Calculated properties

γ-Ca2SiO4 (space group Pnma)
functional: r2SCAN
temperature derivative of thermal pressure in the a direction at room temperature: 2.0 MPa/K
b-axis thermal pressure coefficient at room temperature: 2.6 MPa/K
thermal pressure slope ∂P_th/∂T along c at room temperature: 2.4 MPa/K

rhombohedral AuBiLa (space group R-3m), 197Au Mössbauer parameters
functional: r2SCAN+rVV10
quadrupole splitting ΔE_Q of Au: -0.23 mm/s
principal EFG component V_zz at the Au site: -2.15 ×10²¹ V/m²
electric field gradient asymmetry η at the gold nucleus: 0.00

K2TiO3 (space group Cmcm), Al on Ti's site, in the growth that favours it most
functional: r2SCAN with HSE06 band edges
ΔE_f(q = 0) with the Fermi energy at the VBM: 1.86 eV

tetragonal BaMn2O5Sr (space group P4/mmm)
functional: r2SCAN + SOC
orbital contribution to the Mn magnetic moment with spins oriented along the c axis: -0.022 Bohr magnetons
orbital moment of Mn for a-axis magnetisation: -0.001 Bohr magnetons

tetragonal IrNiScSi2 (space group I-4m2)
functional: r2SCAN
principal EFG component V_zz at the Ir site: -3.72 ×10²¹ V/m²
electric field gradient asymmetry η at the iridium nucleus: 0.07
magnitude of e²qQ/h at the Ir site: 73.3 MHz
highest-frequency Ir NQR line: 36.7 MHz

monoclinic HoO3V (space group P2_1/c)
functional: r2SCAN+U
remark: 4f levels left out; 4f moments left out
∂E_g/∂p: -4.9 meV/GPa
calculated V(dE_g/dV): 1.00 eV
calculated direct band gap deformation potential ∂E_g,dir/∂ln V: 0.76 eV
d ln μ/d ln V of the magnetic moment μ: 0.27
hydrostatic bulk modulus: 203 GPa

InGaP2–a-Ti0.7Al0.3O1.85 interface
functional: r2SCAN
remark: a learned potential made the glass; this method failed its lab check
insulator mass density ρ: 3.023 g/cm3
optical permittivity of the dielectric: 3.773

Rh3PtZn4 (space group R-3m)
functional: r2SCAN
principal EFG component V_zz at the Pt site: 1.75 ×10²¹ V/m²
electric field gradient asymmetry η at the platinum nucleus: 0.00

rhombohedral MnNi2O24P6Ti3 (space group R3)
functional: r2SCAN+U
rms atomic displacement of nickel per Cartesian direction at 298 K: 0.081 Å
rms atomic displacement of manganese per Cartesian direction at 298 K: 0.081 Å
rms atomic displacement of titanium per Cartesian direction at 298 K: 0.066 Å
rms atomic displacement of phosphorus per Cartesian direction at 298 K: 0.067 Å
rms atomic displacement of oxygen per Cartesian direction at 298 K: 0.096 Å

DyNbO4 (space group I41/a), V on Nb's site, in the growth that favours it most
functional: r2SCAN with HSE06 band edges
remark: further charges may be stable
formation energy with the Fermi level at midgap: 0.30 eV

Ba3P6O6N8 (space group P-3), interstitial N, in equilibrium with the phases into which the crystal would decompose
functional: r2SCAN with HSE06 band edges
remark: further charges may be stable
ΔE_f(q = +3) with the Fermi energy at the VBM: 1.68 eV
ΔE_f(q = +2) with the Fermi energy at the VBM: 2.30 eV

tetragonal IrSb2Ti4 (space group I4/mcm)
functional: r2SCAN
magnitude of e²qQ/h at the Ir site: 314 MHz
highest-frequency Ir NQR line: 157 MHz